Calculated properties

HSE06+D3 gives Bi₂Se₃ [C2/m, no. 12] a calculated bandgap of 1.3 eV. Experiment gives Bi2Se3 (tetradymite, R-3m) a band gap of 0.27 eV (298 K).
DFT-PBE gives Cs₂NaVO₄ [Cmc2₁, no. 36] a calculated minimum vertical gap between the valence and conduction bands of 4.02 eV.
DFT-r2SCAN predicts that LiO2 [R-3m] (remark: the magnetic order is undecided) has a magnetization M of 0.0 μB per atom.
DFT-r2SCAN predicts that SrNi5P3 [Cmcm] has a volume per atom of 13 A^3/atom.
DFT-r2SCAN predicts that LiIrZn2 [Fm-3m] has a density of 10.26 g/cm³, an energy of cohesion of 3.28 eV atom⁻¹ and a D(E_F) of 0.26 per eV per atom.
r2SCAN+U predicts that BiCoF6 [P42/mcm] has a volume per atom of 13 A^3/atom.
DFT-r2SCAN predicts that Pb₂SnF₆ [P3, no. 143] has a magnetization M of 0.0 μB per atom.
DFT-r2SCAN predicts that Cu₂ZnTcO₆ [P1̄, no. 2] has a volume per atom of 11 A^3/atom.
DFT-r2SCAN predicts that Ca₃UO₆ [P2₁/c, no. 14] has a density of 5.34 g/cm³, a decomposition energy (negative if stable) of 25 meV/atom and an energy of cohesion of 6.27 eV atom⁻¹.
DFT-HSE06 gives CaRh₂O₄ [Pnma, no. 62] a magnetization M of 0.0 μB per atom.
DFT-HSE06 gives GeI [P3̄m1, no. 164] a calculated bandgap of 0.0 eV.
a test of r2SCAN+U's magnetic order (no splitting calculated) gives NaPdCrF6 [P42nm] an average altermagnetic spin splitting (HSE06) of 0.000 eV.
DFT-r2SCAN predicts that Na₂Au [Pnma, no. 62] has a heat of formation of -0.2 eV atom⁻¹.
r2SCAN+rVV10 gives TaVO₄ [P2₁/c, no. 14] a CBM spin splitting of 0.00 eV.
DFT-PBE gives Li₂WO₄ [Cmcm, no. 63] a magnetization M of 0.0 μB per atom.
r2SCAN+rVV10 gives AgBi₂O₂I₃ [C222₁, no. 20] a volume per atom of 26 A^3/atom.
DFT-r2SCAN gives K₂BaI₄ [I4̄2d, no. 122] a calculated bandgap of 4.5 eV.
DFT-r2SCAN predicts that PbPdF₆ [R3̄m, no. 166] has a volume per atom of 13 A^3/atom.
r2SCAN+rVV10 predicts that K3Nb3V2O14 [P-3m1] has a heat of formation of -2.7 eV atom⁻¹.
DFT-r2SCAN predicts that GdAgGe [P6₃mc, no. 186] has a maximum local magnetic moment of 7.10 Bohr magnetons, a saturation magnetization of 0.00 T, a magnitude of the spin polarisation of the Fermi-level density of states of 0.0 % and a magnetic energy difference ΔE = E_other − E_FM (lowest-energy other order) of -8 meV per magnetic atom.
DFT-r2SCAN gives U₅Ni₃C [Ama2, no. 40] a maximum local magnetic moment of 1.94 Bohr magnetons and a magnitude of the spin polarisation of the Fermi-level density of states of 48 %.
r2SCAN+U gives NiMn2F6 [P-1] a maximum local magnetic moment of 4.24 Bohr magnetons, a saturation magnetization of 0.84 T and a magnetic energy difference ΔE = E_other − E_FM (lowest-energy other order) of -22.9 meV per magnetic atom.
DFT-r2SCAN predicts that CoRh2O4 [Fd-3m] has a magnetization M of 0.0 μB per atom.
DFT-HSE06 predicts that Na2Te7 [R-3] has a calculated bandgap of 0.7 eV.
DFT-r2SCAN predicts that Fe(CN)₂ [P3̄1m, no. 162] has a magnetization M of 0.0 μB per atom.
DFT-r2SCAN predicts that Li₂EuYbH₆ [P4/mmm, no. 123] has a heat of formation of -0.6 eV atom⁻¹.
DFT-r2SCAN gives ThRhIrZn [P4/nmm, no. 129] a density of 13.40 g/cm³, an energy of cohesion of 5.56 eV atom⁻¹ and a D(E_F) of 0.459 per eV per atom.
r2SCAN+D4 gives H₂As₄O₂S₃ [P1, no. 1] a calculated bandgap of 1.4 eV.
DFT-r2SCAN predicts that Fe₃Ir₂ [P4/m, no. 83] has a volume per atom of 13 A^3/atom.
DFT-PBE predicts that chalcopyrite AgAlSe2 [I-42d] has a magnetization M of 0.0 μB per atom.
DFT-r2SCAN predicts that ScTiWReC₄ [P3m1, no. 156] has a magnetization M of 0.0 μB per atom.
r2SCAN+rVV10 predicts that Sr₃Co₂O₅(OH)₂ [P1̄, no. 2] has a volume per atom of 12 A^3/atom.